First-principles data

formula & symmetry & system & functional & remark & result \\
\hline
amorphous InGaZnO4 (cooled at 3 K/ps) & - & In atom (with a share of the trapped electrons; neighbours O at 2.09, 2.18, 2.24 and 2.26 Å; nearest metal Zn at 2.82 Å; 4.88 Å from the defect) at interstitial H (charge -1; as a hydroxyl; nearest metals Ga at 2.4 Å, Ga at 2.5 Å, Zn at 2.5 Å, Ga at 2.8 Å and In at 2.8 Å) & r2SCAN ΔSCF & not checked against measurements; a learned potential made the glass; the structure isn't a minimum in HSE06; metals trap two of the electrons, and in HSE06 such forms are almost never as stable as charge +1; includes a lasting rearrangement of the glass; without the cell's charged background, about 0.2 eV higher per unit of positive charge & In 3d core-level shift (CLS) from the mean In binding energy in the pristine film -0.07 eV \\
tetragonal Ta4N3 & I4/mmm & tungsten at the tantalum position, ordered alloy, most stable of the symmetry-inequivalent sites & r2SCAN meta-GGA & not checked against measurements & solution energy of W relative to bulk W and bulk Ta 1.50 eV \\
Gd,Ti-codoped polar orthorhombic (Pca2_1) Hf0.5Zr0.5O2 with Gd on 12.5% and Ti on 6.25% of the cation sites and compensating vacancies on 3.12% of the O sites & - & fully relaxed Hf13Zr13Gd4Ti2O62 supercell, one special quasi-random structure & DFT-LDA & not checked against measurements; the polar phase is strongly distorted & unit-cell dimension a 5.165 Å; unit-cell dimension along the b axis 5.053 Å; c 5.055 Å \\
one adsorbed Cu atom at a B-type step (triangular microfacet) of Cu(111) with an alternating Cu–Ta step edge & - & - & r2SCAN+rVV10 & the adatom is metastable, as it's lower once it enters or rearranges the surface; the added element's arrangement is assumed & distance to the nearest Cu atom at the step's foot 2.38 Å; adatom Bader charge at the step's foot -0.15 e; Hirshfeld spin moment, absolute value, at the step's foot 0.00 μB \\